Simulation summary

r²SCAN+U run on MnTa₂O₆ [Pbcn] finished: mean electron mass = 3.10 electron masses